{"compound": "the aqueous cleavage of the Si-Si bond of SiF3-Si(OH)3 (a cluster model of silicon) by F⁻", "system": "3 further explicit waters, etchant at 1 mol/L, associative path", "method": "ωB97M-V/C-PCM//B3LYP-D4", "remark": "this method missed its lab check", "Gibbs energy of the fourth transition state relative to the separated reactants (Si-O forms and H transfer, 25 °C) [kJ/mol]": 37.4, "Gibbs energy of the fourth intermediate relative to the separated reactants (with the bond broken and a new group on the center, 25 °C) [kJ/mol]": 4.9, "Gibbs energy of the fifth transition state relative to the separated reactants (2 H transfers, 25 °C) [kJ/mol]": 22.9, "Gibbs energy of the product complex relative to the separated reactants (25 °C) [kJ/mol]": -172.3}
{"compound": "wet-etch step in which HF in water breaks the Si-O bond of the SiO₂ cluster model Si(OH)₃-OSi(OH)₃", "system": "with 1 more explicit water and 1 M etchant, adduct-forming associative path", "method": "ωB97M-V/SMD//B3LYP-D4", "remark": "this method missed its lab check; in ωB97M-V/SMD it lies below a neighboring minimum, so is no barrier from that side", "Gibbs energy of the fourth transition state relative to the separated reactants (Si-O breaks, 25 °C) [kJ/mol]": 31.1}
{"compound": "Si–N scission of a water-solvated silicon nitride cluster (Si(NH₂)₂F-N(SiH₃)₂) by H₃PO₄ in combination with the H₃O⁺ cation", "system": "extra explicit H2O: 3, etchant: 1 mol/L, preassociated, mechanism: associative", "method": "ωB97M-V/SMD//B3LYP-D4", "remark": "this method missed its lab check; in ωB97M-V/SMD it lies below a neighboring minimum, so is no barrier from that side", "Gibbs energy of the fourth transition state relative to the separated reactants (H transfer, 25 °C) [kJ/mol]": -84.4}
{"compound": "the aqueous cleavage of the Si-Si bond of SiF3-SiF3 (a cluster model of silicon) by HF2⁻", "system": "3 further explicit waters, etchant at 1 mol/L, associative path", "method": "LC-ωPBE-D3(BJ)/SMD//B3LYP-D4", "remark": "this method missed its lab check; in ωB97M-V/SMD it lies below a neighboring minimum, so is no barrier from that side", "Gibbs energy of the fourth transition state relative to the separated reactants (2 H transfers, 25 °C) [kJ/mol]": -39.5}
{"compound": "Al–P oxidation by H₂O₂(aq) in AlP modeled as the AlCl₂(H₂O)-PH₂ cluster", "system": "stepwise oxidation mechanism, 3 additional explicit waters, etchant concentration 1 mol/L", "method": "ωB97M-V/C-PCM//B3LYP-D4", "remark": "this method missed its lab check; probably too high, as this functional overestimates saddles with a long O-O bond; includes the metal's uptake of water; the metal may hold too few waters", "Gibbs energy of the fourth transition state relative to the separated reactants (P-O forms, Al-P breaks, O-O breaks and 2 H transfers, 25 °C) [kJ/mol]": -1.0}
{"compound": "hydrolysis of the Si–O bond in the SiO₂ cluster model SiF₃-OSi(OH)₃ by H2O in aqueous solution", "system": "A-type (associative) path, +1 explicit H2O, neat water", "method": "PBE0-D3(BJ)/SMD//B3LYP-D4", "remark": "this method missed its lab check", "Gibbs energy of the fourth transition state relative to the separated reactants (Si-O breaks, 25 °C) [kJ/mol]": 39.1, "Gibbs energy of the product complex relative to the separated reactants (25 °C) [kJ/mol]": 24.2}
{"compound": "the aqueous cleavage of the Hf-O bond of HfF3-OHf(OH)3 (a cluster model of HfO2) by H2O2 (keeping its O-O bond)", "system": "3 further explicit waters, etchant at 1 mol/L, a path on which the metal first binds the new group", "method": "LC-ωPBE-D3(BJ)/SMD//B3LYP-D4", "remark": "this method missed its lab check; includes the metal's uptake of water; the metal may hold too few waters; forms with a further bridge, which can be much lower, were left out", "Gibbs energy of the fourth transition state relative to the separated reactants (Hf-O breaks, 25 °C) [kJ/mol]": -72.1, "Gibbs energy of the product complex relative to the separated reactants (25 °C) [kJ/mol]": -100.7}
{"compound": "the aqueous cleavage of the Si-Si bond of SiF3-SiH(SiH3)2 (a cluster model of silicon) by F⁻", "system": "3 further explicit waters, etchant at 1 mol/L, associative path", "method": "ωB97M-V/SMD//B3LYP-D4", "remark": "this method missed its lab check; in ωB97M-V/SMD it lies below a neighboring minimum, so is no barrier from that side", "Gibbs energy of the fourth transition state relative to the separated reactants (2 H transfers, 25 °C) [kJ/mol]": 4.6}
{"compound": "aqueous Si(OSiH₃)F₂-OSiH₃ + F⁻ reaction (Si–O cleavage, SiO₂ cluster model)", "system": "2 additional explicit H₂O, etchant at 1 mol L⁻¹, associative reaction path", "method": "ωB97M-V/C-PCM//B3LYP-D4", "remark": "this method missed its lab check; in ωB97M-V/SMD it lies below a neighboring minimum, so is no barrier from that side", "Gibbs energy of the fourth transition state relative to the separated reactants (Si-O breaks, 25 °C) [kJ/mol]": 17.4}
{"compound": "wet-etch step in which H₃PO₄ in water breaks the Si-O bond of the SiO₂ cluster model SiF₃-OSi(OH)₃", "system": "2 additional explicit H₂O, etchant at 1 mol L⁻¹, associative reaction path", "method": "r2SCAN-D4/SMD//B3LYP-D4", "remark": "this method missed its lab check; the vibrations don't confirm a saddle", "Gibbs energy of the fourth transition state relative to the separated reactants (Si-O breaks, 25 °C) [kJ/mol]": 36.3}
{"compound": "cleavage of the Si-N bond in Si(OH)F₂-NHSiH₃ (Si3N4 cluster model) by aqueous F⁻ in the presence of NH₄⁺", "system": "extra explicit H2O: 3, etchant: 1 mol/L, preassociated, mechanism: associative", "method": "r2SCAN-D4/SMD//B3LYP-D4", "remark": "this method missed its lab check", "Gibbs energy of the fourth transition state relative to the separated reactants (Si-N breaks, 25 °C) [kJ/mol]": 11.1, "Gibbs energy of the product complex relative to the separated reactants (25 °C) [kJ/mol]": -37.2}
{"compound": "the aqueous cleavage of the Si-O bond of Si(OH)F2-OSi(OH)3 (a cluster model of SiO2) by HO2⁻ (keeping its O-O bond)", "system": "3 further explicit waters, etchant at 1 mol/L, associative path", "method": "r2SCAN-D4/SMD//B3LYP-D4", "remark": "this method missed its lab check; in ωB97M-V/SMD it lies below a neighboring minimum, so is no barrier from that side", "Gibbs energy of the fourth transition state relative to the separated reactants (Si-O breaks, 25 °C) [kJ/mol]": -3.1}
{"compound": "cleavage of the Si–C bond in SiF₃-CH₂SiH₃ (model cluster for SiC or SiCO) by aqueous NH₂O⁻", "system": "3 additional explicit H₂O, etchant at 1 mol L⁻¹, associative reaction path", "method": "ωB97M-V/C-PCM//B3LYP-D4", "remark": "this method missed its lab check", "Gibbs energy of the fourth transition state relative to the separated reactants (H transfer, 25 °C) [kJ/mol]": 62.8, "Gibbs energy of the fourth intermediate relative to the separated reactants (adduct, 25 °C) [kJ/mol]": -39.2, "Gibbs energy of the fifth transition state relative to the separated reactants (Si-C breaks and H transfer, 25 °C) [kJ/mol]": 34.2, "Gibbs energy of the product complex relative to the separated reactants (25 °C) [kJ/mol]": -145.2}
{"compound": "aqueous-phase reaction of HF₂⁻ with Si(SiH₃)(OH)₂-SiH₃ (Si cluster model) that breaks the Si-Si bond", "system": "4 additional explicit H₂O, etchant at 1 mol L⁻¹, associative reaction path", "method": "ωB97M-V/C-PCM//B3LYP-D4", "remark": "this method missed its lab check; in ωB97M-V/SMD it lies below a neighboring minimum, so is no barrier from that side", "Gibbs energy of the fourth transition state relative to the separated reactants (3 H transfers, 25 °C) [kJ/mol]": 25.0}
{"compound": "Si–N bond cleavage by F⁻ in the silicon nitride cluster model SiF₃-N(SiH₃)₂ in aqueous solution", "system": "6 additional explicit H₂O, etchant at 1 mol L⁻¹, associative reaction path", "method": "PBE0-D3(BJ)/SMD//B3LYP-D4", "remark": "this method missed its lab check", "Gibbs energy of the fourth transition state relative to the separated reactants (Si-N breaks, 25 °C) [kJ/mol]": -23.5, "Gibbs energy of the product complex relative to the separated reactants (25 °C) [kJ/mol]": -54.6}
{"compound": "the aqueous cleavage of the Si-N bond of SiF3-NHSiF3 (a cluster model of silicon nitride) by F⁻", "system": "3 further explicit waters, etchant at 1 mol/L, associative path", "method": "LC-ωPBE-D3(BJ)/SMD//B3LYP-D4", "remark": "this method missed its lab check", "Gibbs energy of the fourth transition state relative to the separated reactants (Si-N breaks, 25 °C) [kJ/mol]": -40.9, "Gibbs energy of the product complex relative to the separated reactants (25 °C) [kJ/mol]": -60.0}
{"compound": "the aqueous cleavage of the Si-N bond of SiF3-N(SiH3)2 (a cluster model of silicon nitride) by HF", "system": "2 further explicit waters, etchant at 1 mol/L, associative path", "method": "PBE0-D3(BJ)/SMD//B3LYP-D4", "remark": "this method missed its lab check; no saddle was found, so a constrained structure stands in for it", "Gibbs energy of the fourth transition state relative to the separated reactants (Si-N breaks, 25 °C) [kJ/mol]": -2.0}
{"compound": "the aqueous cleavage of the Ge-O bond of GeF3-OSiH3 (a cluster model of SiGe's oxide) by acid hydrolysis with H3O⁺", "system": "3 further explicit waters, etchant at 1 mol/L, associative path", "method": "ωB97M-V/SMD//B3LYP-D4", "remark": "this method missed its lab check; in ωB97M-V/SMD it lies below a neighboring minimum, so is no barrier from that side", "Gibbs energy of the fourth transition state relative to the separated reactants (H transfer, 25 °C) [kJ/mol]": -4.2}
{"compound": "the aqueous cleavage of the Ti-N bond of Ti(OH)3-NHTi(OH)3 (a cluster model of the oxidised surface of a nitride of Ti) by HO2⁻ (keeping its O-O bond)", "system": "3 further explicit waters, etchant at 1 mol/L, a path on which the metal first binds the new group", "method": "LC-ωPBE-D3(BJ)/SMD//B3LYP-D4", "remark": "this method missed its lab check; includes the metal's uptake of water; the metal may hold too few waters; forms with a further bridge, which can be much lower, were left out", "Gibbs energy of the fourth transition state relative to the separated reactants (Ti-N breaks, 25 °C) [kJ/mol]": -68.8, "Gibbs energy of the product complex relative to the separated reactants (25 °C) [kJ/mol]": -149.7}
{"compound": "aqueous cleavage of the Si-Si bond of SiH₃-SiH₃ (a cluster model of silicon) by F⁻", "system": "6 additional explicit H₂O, etchant at 1 mol L⁻¹, associative reaction path", "method": "PBE0-D3(BJ)/SMD//B3LYP-D4", "remark": "this method missed its lab check; in ωB97M-V/SMD it lies below a neighboring minimum, so is no barrier from that side", "Gibbs energy of the fourth transition state relative to the separated reactants (H transfer, 25 °C) [kJ/mol]": 81.6}
{"compound": "SiF₃–OSi(OH)₃ + H₃O⁺(aq) (Si–O acid hydrolysis, SiO₂ cluster model)", "system": "4 additional explicit H₂O, etchant at 1 mol L⁻¹, associative reaction path", "method": "LC-ωPBE-D3(BJ)/SMD//B3LYP-D4", "remark": "this method missed its lab check; probably too high, as the hydronium must stay beside the bond", "Gibbs energy of the fourth transition state relative to the separated reactants (Si-O breaks, 25 °C) [kJ/mol]": 50.7, "Gibbs energy of the product complex relative to the separated reactants (25 °C) [kJ/mol]": 38.1}